DFT results

GGA-PBEsol gives Fe$_2$PtCo$_2$Ni$_2$ [#12] a crystallographic density D$_x$ of 11.25 g/cm³, a mean nearest-neighbour (NN) spacing of 2.429 Å, a unit-cell edge length a of 7.899 Å, a lattice constant b of 3.584 Å, a c-axis lattice parameter of 5.726 Å and a conventional unit cell angle β of 99.38 degrees.